Ga4SbAs3 (P-43m)
functional: PBE
volume: 25.3 Å³ per atom